First-principles data

formula, system, theory, remark, result
amorphous SiO2 with 4.1 OH per nm², "reaction O-[C3H9Si]* + HfCpCl3 → O-Hf(C5H5)Cl2* + [C3H9Si]Cl (HfCpCl3 = trichloro(cyclopentadienyl)hafnium) at a full inhibitor layer of (dimethylamino)trimethylsilane (bound by SiMe3(NMe2) + H* → SiC3H9* + C2H7N; 2.8 per nm²), 1.45 nm² cell", r²SCAN+rVV10, one patch of a glass that a learned potential made; the slab has a lower form, net Bader charge of the reacting O atom at the TS -1.54 e; net Bader charge of the reacting Si atom at the TS 2.82 e; net Bader charge of the reacting Hf atom at the TS 2.40 e; net Bader charge of the reacting Cl atom at the TS -0.68 e
"fluorinated α-Al2O3(1-102), with 8.2 terminal F and 8.2 bridging F per nm²", "etch step *AlF3 + HCl(g) → *AlF3-Cl + H (on 1 O) (HCl splitting its H-Cl bond), 1.22 nm² cell", r²SCAN+rVV10, "the saddle covers only a later part of the step; the surface is metastable, as it has a lower form; charges from the smooth valence density", net Bader charge on the O atom involved in the reaction at the transition state -1.56 e; net Bader charge on the Al atom involved in the reaction at the transition state 2.52 e; net Bader charge on the Cl atom involved in the reaction at the transition state -0.49 e; net Bader charge on the H atom involved in the reaction at the transition state 0.46 e